crystal & case & theory & remark & q$_{IAO}$(O) in the ground state [e] \\
\hline
model 3 of the SiO$_{2}$/Si(001) interface & O atom (bonded to 2 Si at 1.62 Å with an angle of 152°; 2.0 Å from the defect's centre; 0.1 Å into the amorphous SiO2 from the interface) at a Si dangling bond (backed by two Si and one O) with added F (charge 0; 0.2 Å into the Si from the interface) in a stack & HSE & one small model of the interface & -0.92 \\
HfO$_{2}$/nitrided SiO$_{2}$/Si(001) & O atom (bonded to 3 Hf at 2.02 to 2.19 Å; 2.0 Å into the amorphous HfO2 from the SiO2/HfO2 interface nearest the channel's upper face) in a stack & HSE & one small model of the interface & -0.79 \\